| compound | case | theory | remark | activation barrier from the separately adsorbed reactants [eV] |
|---|---|---|---|---|
| the reaction CHCHCCH* + O* → CHCHCC* + OH* on Ru(10-15) | - | RPBE//rev-vdW-DF2 | - | 1.22 |
| reaction Mo(PhEt)2* + O* → Mo(cyclo[C(CHCH3)CHCHCHCHCH])(PhEt)* + OH* on Mo(110) precovered with 9.1 O per nm² | 1.75 nm² cell, PhEt: ethylbenzene | optB88-vdW//rev-vdW-DF2 | the same calculation in rev-vdW-DF2 missed its lab check on clean surfaces' barriers; includes a transfer of charge that depends on the cell, and is probably overstated | 2.42 |
| the reaction MoONCl3* + H* → MoONCl2* + HCl* on Mo/N-terminated β-Mo2N(001) | - | rev-vdW-DF2 | this method missed its lab check; the saddle is mainly another motion than the bond's breaking | 2.20 |
| IrCl(CO)₃* + Si(CH₃)₃* → Ir(CO)₃* + SiCl(CH₃)₃* on Ir(111) | - | optB88-vdW//rev-vdW-DF2 | the same calculation in rev-vdW-DF2 missed its lab check | 1.30 |